Calculated properties

With r2SCAN molecular dynamics, we obtain for a PKA on the Si sublattice of silica (α-quartz structure, bonded to 4 O, 180-atom cell at 0 K, kicked along [-0.41 0.18 0.24 -1], 51° from pointing at a bonded neighbour, on a line that passes 1.2 Å from the O atom 1.1 Å ahead, one trajectory after a recoil of 32.6 eV) a number of surviving O vacancies of 0.00, a number of surviving Si vacancies of 0.00, a number of displaced atoms remaining (interstitial, off-site or antisite) of 8, a number of atoms that replaced another atom of the same element of 0.00 and a final displacement of the primary knock-on atom of 2.8 Å.
With r2SCAN on r2SCAN+rVV10 geometries, we obtain for 2H-MoTe$_{2}$ (space group P63/mmc) doped with 1.6×10²¹ cm⁻³ vanadium occupying 12.5% of the molybdenum sites (bulk layered crystal, periodic array of neutral dopants, at the undoped r2SCAN+rVV10 lattice, no spin-orbit coupling) (remark: not checked against measurements) an average energy of the majority-spin V d-derived valence-band level, referenced to the valence band maximum of -0.65 eV, a bottom of the majority-spin V d level in the valence band (above the valence band edge) of -1.17 eV, an upper edge of the majority-spin V d band in the valence band, relative to the VBM of -0.21 eV, a fractional occupation of the majority-channel V d level in the valence band of 100 % and a share on V of the majority-spin V d level in the valence band of 32 %.
With DFT-r2SCAN, we obtain for Al on Zn's site next to interstitial H in zinc-blende ZnSe (F-43m) (charge 0, C3v symmetry, atom: the defect's H, with 1 Al as neighbours) an Einstein wavenumber ν̃_E in the stiffest direction with the remaining atoms held fixed of 1691 cm^-1, a single-atom vibrational frequency along the axis of intermediate stiffness with all other atoms frozen of 813 cm^-1 and a lowest vibrational wavenumber from the single-atom partial Hessian (all other atoms frozen) of 812 cm^-1.
With rev-vdW-DF2, we obtain for atomic H adsorbed on Ru/Si-terminated CsCl-type RuSi(110) precovered with 8.2 CH3 per nm² (0.97 nm² cell) (remark: the surface itself rearranges) a minimum bond length from adsorbed-species hydrogen to surface ruthenium of 1.61 Å.
Calculations on a Zn atom (bonded to 4 O; 2.91 Å from the defect) at interstitial H (charge +1; as a hydroxyl; nearest metals In at 2.6 Å, In at 2.7 Å, In at 2.7 Å, Zn at 2.9 Å and Ga at 2.9 Å) in amorphous In-Ga-Zn oxide (In:Ga:Zn = 5:1:6) with LAK on r2SCAN geometries (remark: such values missed their lab check; a learned potential made the glass; includes a lasting rearrangement of the glass) yield a ⁶⁷Zn quadrupole coupling C_Q (eQV_zz/h) of 16.4 MHz.
With DFT-PBEsol, we obtain for the band of the antisymmetric Mo-O stretch of O bonded to two Al and Mo (mixed with the skeletal bend at Al bonded to six O; one mode per cell) at the reacting site before the step O-H* + (O)2MoF4* → (O)3MoF3* + HF (earlier: MoF6 binds at O-H and loses F as HF, then the grafted group loses F as HF to another O-H) on hydroxyl-terminated α-Al$_{2}$O$_{3}$(0001) (15.3 μ-OH/nm²) (1.4 nm² cell) (remark: not checked against measurements; less sure, as it couples to atoms that were held) an out-of-plane IR intensity per cell of 23 km/mol.
Calculations on bismuth impurity atoms dissolved in hafnium (P6$_{3}$/mmc) with optB86b-vdW on r2SCAN geometries (remark: the same calculation in r2SCAN missed its lab check on differences between solutes) yield an equilibrium activation enthalpy of vacancy-assisted diffusion, with its most stable site as the zero of energy of 2.81 eV.
Calculations on one impact of a neutral 50 eV Kr atom on bare monoclinic HfO2(-111) (incident along the normal, on a line that passes 0.80 Å from O 1.2 Å below the top and 1.59 Å from Hf 1.2 Å below the top, slab at 0 K, at the moment of the greatest force on the projectile) with r2SCAN molecular dynamics (remark: one trajectory, not a mean) yield a force on the incident particle of 38.5 eV/Å, a projectile–nearest Hf distance of 1.82 Å, a depth of the projectile relative to the highest host atom (positive below, negative above) of 0.40 Å and a kinetic energy carried by the projectile of 19.45 eV.